Calculated properties

According to AFQMC on cohesion (against r2SCAN+rVV10), tetragonal Hg3BeS4 (I-42m) has a ΔE_coh (AFQMC − DFT) of -0.12 eV/atom.